Computed values

compound; symmetry; theory; ρ_calc [g/cm³]; decomposition energy (negative if stable) [meV/atom]; atomization energy per atom [eV atom⁻¹]
Mg4Te3Se; Pmm2; r2SCAN+rVV10; 3.70; 18; 3.31